| Compound | System | Functional | Remark | Result |
|---|---|---|---|---|
| Si (Fd-3m) doped with 1.56 at.% substitutional In (7.7×10²⁰ cm⁻³) | periodic array of neutral dopants, at the undoped r2SCAN lattice, site symmetry -43m | r2SCAN | not checked against measurements | mean nearest-neighbor distance of In 2.518 Å; displacement of In from the lattice site 0.00 Å; mean nearest-neighbor distance of the replaced atom in the undoped host 2.357 Å |
| 4H-SiC (P63mc) with In on 2.08% of the C sites (1.0×10²¹ cm⁻³) | periodic array of neutral dopants, site beside 4 Si (hexagonal), at the undoped r2SCAN lattice, site symmetry 3m | r2SCAN | not checked against measurements; another form is close in energy, and other methods may prefer it | mean nearest-neighbor distance of In 2.287 Å; shortest nearest-neighbor distance of In 2.276 Å; longest nearest-neighbor distance of In 2.291 Å; displacement of In from the lattice site 0.03 Å; magnetic moment per dopant 1 μB; mean nearest-neighbor distance of the replaced atom in the undoped host 1.886 Å |
| In-doped β-Ga<sub>2</sub>O<sub>3</sub> (C2/m, 2.5% of Ga sites substituted, 9.5×10²⁰ cm⁻³) | periodic array of neutral dopants, site beside 6 O, at the undoped r2SCAN lattice, site symmetry m | r2SCAN | not checked against measurements | mean nearest-neighbor distance of In 2.132 Å; shortest nearest-neighbor distance of In 2.071 Å; longest nearest-neighbor distance of In 2.191 Å; displacement of In from the lattice site 0.04 Å; mean nearest-neighbor distance of the replaced atom in the undoped host 1.998 Å |
| 4H-SiC (P63mc) doped with indium to 1.0×10²¹ cm⁻³ (2.08% of the silicon sites) | periodic array of neutral dopants, site beside 4 C (hexagonal), at the undoped r2SCAN lattice, site symmetry 3m | r2SCAN | not checked against measurements; another form is close in energy, and other methods may prefer it | mean nearest-neighbor distance of In 2.125 Å; shortest nearest-neighbor distance of In 2.121 Å; longest nearest-neighbor distance of In 2.126 Å; displacement of In from the lattice site 0.01 Å; mean nearest-neighbor distance of the replaced atom in the undoped host 1.888 Å; mean linear lattice strain if the cell were freed 0.353 % |